- amorphous In-Ga-Zn oxide (In:Ga:Zn = 1:4:1), O atom (bonded to 1 In, 1 Ga and 1 Zn; 3.03 Å from the defect) at an O vacancy (charge +2; the missing O was bonded to 3 Ga; nearest metals Ga at 1.7 Å, Ga at 2.3 Å, Ga at 2.3 Å, Ga at 3.4 Å and Ga at 3.6 Å): LAK on r2SCAN geometries (remark: such values missed their lab check; a learned potential made the glass) C_Q(¹⁷O) 4.58 MHz
- tantalum mononitride (P-62m, hexagonal), interstitial In (In_i) diffusion: RPBE on r2SCAN geometries (remark: not checked against measurements; may not be converged with the cell's size) highest saddle-point energy along the In diffusion path relative to bulk In 14.09 eV
- AlSb (F-43m) with C on 6.25% of the Sb sites (1.1×10²¹ cm⁻³), periodic array of neutral dopants, at the undoped r2SCAN+rVV10 lattice, no spin-orbit coupling: LAK on r2SCAN geometries (remark: not checked against measurements) root-mean-square matrix element for hole scattering by dopants, multiplied by the cell volume, at wavevector transfer 0.72 Å⁻¹ and 0.22 eV from the band edge 140 eV Å³
- bare rutile GeO2(110), ordered monolayer of the thiol C18H38S (R-SH → RS* + H*, R = octadecyl, H* on a surface anion), 4.2 molecules per nm², 3 per cell: BEEF-vdW on rev-vdW-DF2 geometries (remark: this kind of calculation missed its lab check; sensitive to the slab's thickness; such changes were mostly too negative; not every molecule is bonded to the surface; protons moved, so the layer isn't quite the equation's product) work function shift relative to the uncoated surface, from the vacuum potential step in the absence of band bending -1.49 eV
- diamond cubic Si (Fd-3m), Zn on Si's site next to interstitial Cr, charge +1, spin 3/2, about C3v symmetry, nucleus: Si with 4 Si at 2.35 to 2.36 Å, 4.7 Å from the atom with the most spin, mean of 3 alike: DD-PBE0 on HSE06 geometries (remark: may be spin-contaminated) Voronoi spin population of the atom 0.003 electrons
- clean Ir(111), C atom (in C8H20N2Si; bonded to 3 H and C; one of 6 alike) of reacted SiH2(NHtBu)2 (split into C8H20N2Si (on Ir) and 2 × H (on Ir)), 0.63 nm⁻² coverage: PBEsol ΔSCF on r2SCAN+rVV10 geometries (remark: not checked against measurements; other products may be lower; the hole is probably overscreened in this small cell; a charge-transfer final state, so the main line may lie higher) core-level C 1s binding-energy shift (relative to C bonded to 3 H and C in gaseous SiH2(NHtBu)2, after adding the adsorbate-free surface's work function) 0.16 eV
- Ru(dmbd)(CO)3 adsorbed on Ru(10-15) precovered with 1.2 dmbd per nm², 1.69 nm² cell, dmbd: 2,3-dimethylbutadiene: rev-vdW-DF2 (remark: an adsorbed state may be short-lived) shortest adsorbate-surface Ru-Ru bond length 2.60 angstrom, shortest adsorbate-to-substrate C–Ru bond distance 2.10 angstrom, shortest adsorbate-to-substrate O–Ru bond distance 2.39 angstrom, longest C-C bond length in the adsorbate 1.52 angstrom, maximum Ru-C bond length within the adsorbate 2.33 angstrom, maximum C-O bond length within the adsorbate 1.28 angstrom
- β-Ga2O3 (C2/m) with As on 1.67% of the Ga sites (6.3×10²⁰ cm⁻³), periodic array of neutral dopants, site beside 6 O, at the undoped r2SCAN lattice, a competing form, moved to the site beside 4 O, site symmetry m: DFT (r2SCAN) (remark: not checked against measurements) energy relative to the preferred form with site symmetry m 0.18 eV, average distance from As to its nearest neighbors 1.937 angstrom, shortest bond length around As 1.811 angstrom, longest bond distance from As to its first coordination shell 2.222 angstrom, As off-center displacement 0.25 angstrom
- slab model of the monoclinic Hf0.5Zr0.5O2 (-111) surface (P21/c, free-standing, 5 cation layers), Hf and Zr on alternate atomic planes, top and bottom surfaces each with 4 O exchanged for 4 NH per 44 Å² cell: r2SCAN+rVV10 (remark: not checked against measurements) surface excess stress parallel to the cell edge of length 6.73 Å (positive values indicate tension) 1.43 N/m, shear surface stress abs(f12) (axis 1 along the 6.73 Å lattice vector) 0.49 N/m
- La on Hf's site near the interface of monoclinic HfO2(001) on amorphous SiO2, d = 0.9 Å from interface 2 into the monoclinic HfO2 layer, site with 7 O nearest neighbours: TASK (remark: one site in one model; involves a charge at which the stack's own anions bond to each other; the same calculation in HSE06 missed its lab check) trap level Et(+1/-1) above EV of monoclinic HfO2 0.68 eV
- dissociation of adsorbed H2 into 2 adsorbed H on Mo(110) precovered with 2.3 ethylbenzene per nm², 1.75 nm² cell, PhEt: ethylbenzene: rev-vdW-DF2 (remark: this method missed its lab check on clean surfaces' barriers; any barrier to entering the layer is left out) Ea,app (from the gas-phase reactant) -0.33 eV
- Be (P63/mmc), in tension along [0001], other stresses relaxed: DFT-PBEsol true stress at 15% elongation 23.8 GPa, true stress at 17.5% elongation 23.7 GPa, true stress at 20% elongation 23.6 GPa, true stress at 22.5% elongation 23.4 GPa, true stress at 25% elongation 23.2 GPa
- CH3NC(CH3)NCH2* → CH3NC(CH3)NCH* + H* on the Al-terminated NiAl(100) surface: optB88-vdW//rev-vdW-DF2 (remark: not checked against measurements) reaction energy with each species adsorbed separately 0.42 eV
- near-interfacial V_O defect containing 2 added H atoms, a-ZrO2 on a-Al2O3, depth in a-Al2O3 = 0.1 Å, relative to interface 1: HISS (remark: one site in one model; includes a wider rearrangement of the stack; a lower structure may be missing; the passivant doesn't stay bonded at the defect; not checked against measurements) −ΔE for the capture of 2 free H atoms, EF at the VBM of a-ZrO2 12.05 eV, Eb relative to 2 free H atoms (positive if bound), EF at midgap of a-ZrO2 6.19 eV
- V_O near the a-SiO2/β-Ga2O3(-201) interface, site 1.7 Å inside β-Ga2O3, measured from interface 1, coordinated by 3 Ga: DFT (r2SCAN) (remark: one site in one model; a metastable level in HSE06; a nearby site is lower; a lower state of another sort isn't counted; not converged with the cell's size; the same calculation in HSE06 missed its lab check) ε(+2/+1) above the β-Ga2O3 valence band maximum 2.22 eV
- formation of [AsO(C2H3O2)2(OH)2]⁻ from [AsO2(C2H3O2)(OH)]⁻ and C2H4O2 in water, ligand, in any protonation state: acetate: ωB97M-V/C-PCM//B3LYP-D4 with no outer waters (remark: not checked against measurements, and ωB97M-V/SMD's mean absolute error on binding constants is 9.3 log units) decimal logarithm of the equilibrium constant K at 25 °C -2.2